{"compound": "hexagonal Fe3Sn", "system": "ε_biax = +2.4% in the (0001) plane, all other strains zero", "method": "HSE", "calculated Eg [eV]": 0.00}
{"compound": "HfMoPt4", "space_group": "Pmmm", "method": "PET-MAD-S 1.6 (machine-learned potential)", "remark": "without LO-TO splitting", "highest-frequency Γ mode without LO–TO splitting [1/cm]": 185}